{"formula": "orthorhombic Tb2MgNi6Al7Si2", "sg": "Cmmm, No. 65", "xc": "phonons alone in r²SCAN, at 300 K", "mean free path of conduction electrons at room temperature with the r2SCAN meta-GGA [nm]": 12.6}